SrAg2Ga2 (I4/mmm) by DFT-r2SCAN (remark: without LO-TO splitting) → top optical phonon 195 cm⁻¹
MgB2GeO6 (R-3, no. 148), (11-20) in-plane biaxial strain of +4.5%, no out-of-plane cell relaxation by DFT-r2SCAN (remark: without LO-TO splitting) → top optical phonon 1210 cm⁻¹
Sc2CF2 (R-3m), +0.75% biaxial strain in the (0001) plane by PET-MAD-S 1.6+D3(BJ) (machine-learned potential) (remark: without LO-TO splitting) → top optical phonon 674 cm⁻¹
Zr3Se2 (I4/mmm, no. 139) by r2SCAN+rVV10 (remark: without LO-TO splitting) → top optical phonon 245 cm⁻¹
In4AlP3Sb2 (Imm2, no. 44), external pressure of 8 GPa by SevenNet-0 (machine-learned potential) (remark: without LO-TO splitting) → top optical phonon 445 cm⁻¹
CoGeN2 (P6_3/mmc, no. 194) by DFT-r2SCAN (remark: without LO-TO splitting) → top optical phonon 731 cm⁻¹
SrTiPt2Al (I-4m2, no. 119) by PET-MAD-S 1.6 (machine-learned potential) (remark: without LO-TO splitting) → top optical phonon 304 cm⁻¹
PbSe2 (I4/mcm) by DFT-r2SCAN (remark: without LO-TO splitting) → top optical phonon 270 cm⁻¹
RuNiSn4 (R-3m, no. 166) by DFT-r2SCAN (remark: without LO-TO splitting) → top optical phonon 181 cm⁻¹
CaClI (C2/m, no. 12), uniaxial strain ε = +3% along [001] by HSE06+D3 (remark: without LO-TO splitting) → top optical phonon 234 cm⁻¹
NaHgSbTe4 (I-4) by DFT-HSE06 (remark: without LO-TO splitting) → top optical phonon 205 cm⁻¹
V4InZnC2 (P-6m2) by MACE-MPA-0 (machine-learned potential) (remark: without LO-TO splitting) → top optical phonon 569 cm⁻¹
Zn4InGaO7 (P63/mmc), +2.4% biaxial strain in the (0001) plane by DFT-r2SCAN (remark: without LO-TO splitting) → top optical phonon 629 cm⁻¹
Ti2Ag (I4/mmm), -2% uniaxial strain along [100] by DFT-HSE06 (remark: without LO-TO splitting) → top optical phonon 312 cm⁻¹
InAl3BAs5 (R3m, no. 160) by GFN1-xTB (tight binding) (remark: without LO-TO splitting) → top optical phonon 603 cm⁻¹
Cu6SnSb (Fm-3m, no. 225) by DFT-PBEsol (remark: without LO-TO splitting) → top optical phonon 215 cm⁻¹
ZnCdP4 (Pc, no. 7), +4.5% [010]/[001] shear strain by DFT-PBEsol (remark: without LO-TO splitting) → top optical phonon 466 cm⁻¹
AgHS (Aem2, no. 39), under biaxial strain of -1.5% in the (100) plane by rVV10 (remark: without LO-TO splitting) → top optical phonon 2388 cm⁻¹
AgZnSn (P6_3mc, no. 186) by PET-MAD-S 1.6 (machine-learned potential) (remark: without LO-TO splitting) → top optical phonon 173 cm⁻¹
Ag4Zn2Al (Cmmm, no. 65) by DFT-PBEsol (remark: without LO-TO splitting) → top optical phonon 281 cm⁻¹
NiSnF6 (R-3, no. 148), ε = -3% along [0001], all other strain components zero by vdW-DF-C09 (remark: doubtful: it relaxed to a cell whose proportions differ from the given one's by over 8%; without LO-TO splitting) → top optical phonon 544 cm⁻¹
In2Al3N2Sb3 (R3m) by DFT-PBEsol (remark: without LO-TO splitting) → top optical phonon 664 cm⁻¹
K2Tl3InBr6 (C2, no. 5) by DFT-PBEsol (remark: without LO-TO splitting) → top optical phonon 123 cm⁻¹
PbZnS2 (Pmn21), at 2 GPa by rVV10 (remark: without LO-TO splitting) → top optical phonon 334 cm⁻¹